Computed values

Compound; Space group; System; Functional; Remark; Result
GaSb; F-43m; C substituting for Sb at the Ga core of a 90° Shockley partial, Burgers vector 1/6⟨112⟩, line along ⟨110⟩, glide plane (111), core structure: glide set, with the double-period reconstruction, one defect per 17.3 Å of line; HSE06 on r²SCAN geometries; "not checked against measurements; includes the potential of a charged line, which depends on the cell; an electronic state is unsure"; transition level above the bulk valence band (+1/-1, at the core) 0.35 eV
O vacancy near the interface of SiO2 on polar 4H-SiC surfaces; -; 5.6 Å into the amorphous SiO2 from interface 2, the C face, (000-1), of 4H-SiC against SiO2, total charge 0, reaction: Si-Si + H2O → Si-OH + H-Si; r²SCAN + harmonic transition-state theory; "one path at one site in one model; an end point may not be fully relaxed; only H's modes are counted; no tunnelling; not checked against measurements"; "kinetic isotope effect on the forward rate, hydrogen over deuterium (at 125 °C) 4.5; kinetic isotope effect on the forward rate, hydrogen over deuterium (at 400 °C) 2.6; kinetic isotope effect on the reverse rate, hydrogen over deuterium (at 125 °C) 2.3; kinetic isotope effect on the reverse rate, hydrogen over deuterium (at 400 °C) 1.8"
single interstitial Mo atom in a-ZrSiO4; -; defect charge +5, energetically preferred site of each cell, arithmetic mean over cells; r²SCAN; a learned potential made the glass; "Bader charge of Mo 2.58 e; net spin moment 1 μB"
zinc-blende ZnS(110) with 1 ML of H2S (one per surface Zn), one-third dissociated into SH and H; -; "band of the Zn-S stretch of SH bonded to Hf and Zn (mixed with the antisymmetric Hf-Cl stretch of Cl bonded to Hf; 2 modes per cell) at the reacting site after the step S-H* + HfCl4 → S-HfCl3* + HCl, A_cell = 1.2 nm²"; rev-vdW-DF2; the product may have lower forms; harmonic wavenumber (intensity-weighted mean) 310 cm-1
W; Pm-3n; Mn on W's site, the lowest of the inequivalent sites; PBEsol on r²SCAN geometries; not checked against measurements; solution energy (against bulk Mn) 0.20 eV
amorphous In-Ga oxide (In:Ga = 2:1); -; "hydroxyl's H at interstitial H (charge -1; with two electrons trapped on metals)"; HSE06 on r²SCAN geometries; "such values missed their lab check, which had only other elements; a learned potential made the glass; most sites may ionize in a larger cell; some sites aren't minima in HSE06; some sites include a lasting rearrangement of the glass; most sites are probably less stable than at charge +1"; "size of the quadrupole coupling C_Q of ²H (mean over the 14 sites where its O is bonded to 3 In) 0.237 MHz; size of the quadrupole coupling C_Q of ²H (mean over the 4 sites where its O is bonded to 1 In and 1 Ga) 0.248 MHz"
α-cristobalite SiO2(101) with 4.9 single silanols per nm²; -; "band of the bend of OH bonded to Si (mixed with the Si-O stretch of OH bonded to Si; motion of the slab's own bonds; the lower in wavenumber of 2 such; one mode per cell) at the reacting site before the step O-SiMe3* + ZrCl4 → O-ZrCl3* + SiMe3Cl (earlier: SiMe3(NMe2) binds at O-H and loses NMe2 as HNMe2), 1.6 nm² cell"; rev-vdW-DF2; not checked against measurements; infrared intensity (per cell, field normal to the surface) 0.5 km/mol
product complex for the gas-phase ligand-exchange reaction W(CH3)6 + AlH3 → WH(CH3)5 + AlH2(CH3); -; multiplicity: singlet; ωB97X-D3(BJ); -; "entropy at 298 K and 1 bar relative to the separated reactants -161.0 J/(mol K); W-Al distance (additional bond between the two reactants) 2.78 Å; W-Al Mayer bond order (additional bond between the two reactants) 0.48; W-H distance (additional bond between the two reactants) 1.83 Å; W-H Mayer bond order (additional bond between the two reactants) 0.53; total Hirshfeld charge on the first reactant's atoms -0.12 e"